First-principles data

Formula & Case & Functional & Remark & Harmonic frequency [1/cm] & Harmonic wavenumber after deuteration (H → D) [1/cm] \\
\hline
alpha-cristobalite SiO$_{2}$ (101) surface carrying 4.9 × 10¹⁴ single silanols/cm² & band of the bend of OH bonded to Si (the lower in wavenumber of 2 such; one mode per cell) at the reacting site after the step O-Ru(EtCp)* + N2H4 → O-Ru(NHNH2)* + EtCpH (earlier: Ru(EtCp)(dmpd) binds at O-H and loses dmpd as Hdmpd; dmpd = 2,4-dimethylpentadienyl), cell area 1.6 nm² & r2SCAN+rVV10 & such values missed their lab check in r2SCAN+rVV10; the product may have lower forms & 1050 & 793 \\